DFT results

[RPBE] YRhIn5 (space group P4/mmm), (112) surface, slab: large: RPBE adsorption energy of O = -0.85 eV, *CO adsorption energy ΔE from RPBE = -1.45 eV, ΔE(*O) − ΔE(*CO) (GGA-RPBE) = 0.595 eV
[a fit to the RPA's screening (on r²SCAN's bands)] Ag₂Ga₂Se₃Te (space group C2): range-separation parameter of the model dielectric function = 1.20 Å⁻¹
[r²SCAN] N₆Sc₅Zr (space group C2/m): calculated density = 4.83 g/cm^3, decomposition energy (negative if stable) = -8 meV atom⁻¹, cohesive energy of the solid = 6.73 eV atom⁻¹, DOS(E_F) = 0.13 per eV per atom
[r²SCAN] MoN₂Ti (space group P6₃/mmc), spin-restricted: calculated density = 7.33 g/cm^3, cohesive energy of the solid = 6.01 eV atom⁻¹, DOS(E_F) = 0.688 per eV per atom
[the study of a defect (r²SCAN, against HSE06's band edges)] verbeekite (palladium diselenide), fluorine interstitial: defect formation energy at mid-gap under the most favorable growth conditions = 1.39 eV, ΔE_f of the interstitial (E_F at mid-gap, μ of the pure element) = -0.82 eV
[r²SCAN] Bi₃LaO₁₂Ti₃ (space group Pc): r2SCAN-calculated ε_inf = 6.06
[r²SCAN] SbSiTe₃ (space group R3̄): magnetic moment per atom = 0.00 μB/atom
[HSE] MoN₄Zn₃ (space group Pmn2₁): calculated minimum direct band gap = 3.68 eV, bandgap calculated with spin–orbit coupling (SOC) = 3.39 eV, calculated density = 5.93 g/cm^3, decomposition energy (negative if stable) = -69 meV atom⁻¹